First-principles data

monoclinic hafnium oxide, ruthenium at an interstitial site (Ru_i), charge -1, spin 1/2, about C1 symmetry, nucleus: Hf with 7 O at 2.06 to 2.32 Å and 1 Ru at 2.68 Å, 2.68 Å from the atom with the most spin; PBEsol on HSE06 geometries (remark: this charge is never the stable one); local spin population from Voronoi analysis: 0.016 electrons
4H-SiC [P63mc], interstitial H next to interstitial H, 4H polytype, charge -1, spin 1/2, about C1 symmetry, nucleus: Si with 4 C at 1.88 to 1.89 Å, 3.95 Å from the atom with the most spin; HSE06 (remark: this charge is never the stable one); local spin population from Voronoi analysis: 0.017 electrons; spin-up minus spin-down s occupation in the atom's PAW sphere: 0.003 electrons; PAW-sphere p spin population of the atom: 0.010 electrons; d-orbital spin population in the atom's PAW sphere: 0.001 electrons
HfZrO4 (HZO) [Pc, no. 7], copper-for-hafnium substitution (Cu_Hf), polar orthorhombic phase, Hf and Zr in alternate (001) planes, charge +1, spin 2, about C1 symmetry, nucleus: Cu with 6 O at 1.94 to 2.22 Å, part of the defect and with the most spin; r2SCAN on HSE06 geometries (remark: this charge is never the stable one; a lower, rearranged state exists); local spin population from Voronoi analysis: 0.969 electrons
Si2N2O [Cmc21], vacancy of Si, charge +1, spin 1/2, about C1 symmetry, nucleus: Si with 1 O at 1.62 Å and 3 N at 1.72 to 1.73 Å, 4.3 Å from the atom with the most spin; DD-PBE0 on HSE06 geometries (remark: the state is in doubt); local spin population from Voronoi analysis: 0.000 electrons
diamond cubic Si [Fd-3m], interstitial Fe next to interstitial H, charge 0, spin 3/2, about Cs symmetry, nucleus: Si with 1 H at 1.58 Å, 3 Si at 2.32 to 2.39 Å and 1 Fe at 2.39 Å, 2.39 Å from the atom with the most spin; r2SCAN on HSE06 geometries; local spin population from Voronoi analysis: 0.035 electrons
wurtzite GaN [P63mc], interstitial W, charge +3, spin 1/2, about Cs symmetry, nucleus: W with 5 N at 1.97 to 2.49 Å and 1 Ga at 2.40 Å, part of the defect and with the most spin; PBEsol on HSE06 geometries; local spin population from Voronoi analysis: 0.742 electrons
rutile tin dioxide [P42/mnm, no. 136], carbon-for-oxygen substitution (C_O), charge -1, spin 1/2, about C2v symmetry, nucleus: Sn with 6 O at 2.03 to 2.07 Å, 4.85 Å from the atom with the most spin, mean of 4 alike; HSE06; local spin population from Voronoi analysis: 0.001 electrons; PAW-sphere p spin population of the atom: 0.001 electrons
alpha-quartz silica [P3221, no. 154], carbon–carbon complex (C_O–C_O), charge +1, spin 1/2, about C1 symmetry, nucleus: C with 1 C at 1.30 Å and 2 Si at 1.87 Å, part of the defect and with the most spin; r2SCAN on HSE06 geometries (remark: this charge is never the stable one); local spin population from Voronoi analysis: 0.336 electrons
beta-Si3N4 [P63/m], Si on N's site next to interstitial O, charge 0, spin 1/2, on the N site with 3 Si at a mean 1.74 Å, about C1 symmetry, nucleus: Si with 3 N at 1.75 to 1.78 Å and 1 Si at 2.27 Å, 2.27 Å from the atom with the most spin; r2SCAN on HSE06 geometries (remark: this charge is never the stable one); local spin population from Voronoi analysis: 0.008 electrons
corundum (alumina), vacancy–fluorine complex (Vac_Al–F_O), charge 0, spin 1, about C1 symmetry, nucleus: F with 3 Al at 1.85 to 2.06 Å, part of the defect, 3.1 Å from the atom with the most spin; r2SCAN on HSE06 geometries; local spin population from Voronoi analysis: 0.002 electrons
bixbyite In2O3 [Ia-3], Fe on In's site, charge +1, spin 2, on the In site with 6 O at a mean 2.19 Å, about C2 symmetry, nucleus: Fe with 6 O at 1.87 to 2.15 Å, part of the defect and with the most spin; PBEsol on HSE06 geometries; local spin population from Voronoi analysis: 3.281 electrons
zincblende SiGe, hydrogen–phosphorus complex (H_i–P_Si), an ordered alloy, charge +1, spin 1/2, about C3v symmetry, nucleus: Si with 4 Ge at 2.38 to 2.40 Å, 6.57 Å from the atom with the most spin, mean of 3 alike; PBEsol on HSE06 geometries (remark: this charge is never the stable one); local spin population from Voronoi analysis: 0.009 electrons
ZB gallium arsenide, carbon at an interstitial site (C_i), charge +1, spin 1/2, about C2v symmetry, nucleus: Ga with 4 As at 2.44 to 2.45 Å, 7.33 Å from the atom with the most spin, mean of 4 alike; r2SCAN on HSE06 geometries; local spin population from Voronoi analysis: 0.003 electrons